DFT results

Crystal; Space group; System; Method; Ionization energy [eV]
Hg₃SeTe₄Zn₂; Cm; (0 1 0)-oriented surface, 9.0 Å film; LDA; 5.31